Simulation summary

1. β-Si<sub>3</sub>N<sub>4</sub>(0001) with a mixed termination of 6.0 NH<sub>2</sub> nm⁻² and 6.0 NH nm⁻², etch step (*N)2ZrF2 + HF(g) → (*N)ZrF3 + *NH (HF breaking the Zr-N back bond; once the site has reacted with 1 HF; Zr in place of the reacting Si atom; the site also has a dative bond to *NH; the site also has a dative bond to *NH2), periodic slab with a lateral area of 1.50 nm²: HSE06-D3(BJ)//r2SCAN+rVV10 calculated energy gap E<sub>g</sub> of the thin slab with its surface states prior to the reaction 4.49 eV, slab HOMO energy vs. vacuum before the reaction step -5.35 eV, lowest unoccupied orbital energy of the initial slab on the absolute vacuum scale -0.86 eV, calculated E<sub>gap</sub> (thin slab, incl. surface states, products adsorbed) 4.68 eV
2. hydroxylated α-cristobalite SiO<sub>2</sub>(101) (single silanols, 4.9 OH/nm²), reaction O-ZrCl(OH)2* + H2O → O-Zr(OH)3* + HCl (co-reactant's ligand exchange; following O-H* + ZrCl4 → O-ZrCl3* + HCl and then O-ZrCl3* + H2O → O-ZrCl2(OH)* + HCl and then O-ZrCl2(OH)* + H2O → O-ZrCl(OH)2* + HCl; the grafted Zr is bonded to one O and one OH of the surface), periodic cell with a 1.63 nm² cross section: HSE06-D3(BJ)//r2SCAN+rVV10 calculated initial band gap E<sub>g</sub> of the thin slab with its surface states 6.75 eV, slab HOMO energy vs. vacuum before reaction -8.72 eV, position of the initial slab's lowest empty electronic state relative to E<sub>vac</sub> -1.98 eV, calculated band gap of the thin slab after the reaction step (surface states included, any gas-phase product removed) 7.47 eV, highest occupied orbital energy E<sub>HOMO</sub> of the reacted slab (vacuum level at zero, any gaseous product desorbed) -8.60 eV, lowest unoccupied eigenvalue of the final-state slab (E<sub>vac</sub> = 0, any gas-phase product removed) -1.13 eV